crystal  space group  system  theory  remark  result
Al4PAs3  R3m  biaxially strained by -1.5% in the (0001) plane  GGA-PBEsol  -  relative change in the (0001) interplanar spacing 0.864 %
Ni3SnTeO8  Fdd2  -  PBE+U  -  E_f -1.29 eV atom⁻¹
Zr4HfO10  R-3m  -  r²SCAN  doubtful: it includes the strain energy of another functional's geometry  E_f -3.70 eV atom⁻¹
InAl2N3  P3m1  biaxially strained by -4.5% in the (0001) plane  PBE0@PBE  -  theoretical E_gap 2.67 eV